| formula | system | functional | remark | net growth per cycle (GPC) of Si at 400 °C [atoms/nm²] | net growth per cycle (GPC) of Ti at 400 °C [atoms/nm²] |
|---|---|---|---|---|---|
| TiI4/SiHCl3/H2 thermal ALD of Ti5Si3 (dosed in that order) on Si/Ti-terminated Ti5Si3(0001) | doses: 10 Pa for 2 s then 100 Pa for 10 s then 100 Pa for 10 s, with 5 s purges | a mean-field microkinetic model on RPBE//rev-vdW-DF2 (worse than guessing on published processes) | this model missed its lab check; some by-products' volatility is assumed; etching; that may be false, as this functional puts deposition too far uphill; the amount may depend on the film's assumed reach | -5.6 | -9.4 |